Within HSE06 with spin-orbit coupling where it matters, over all directions, InGe2Te [P-3m1] (carriers: both) is found to have an electron effective mass m* of 0.10 m0. InAsSe3 [Pnma] (carriers: electrons) was studied in HSE06 with spin-orbit coupling where it matters, over all directions, where its electron effective mass m* equals 0.31 m0. Within HSE06 with spin-orbit coupling where it matters, over all directions, LiBeP [Pnma] is found to have an electron effective mass m* of 0.54 m0. AlTeBr [Pbca] was studied in r²SCAN, where its electron effective mass m* equals 0.83 m0.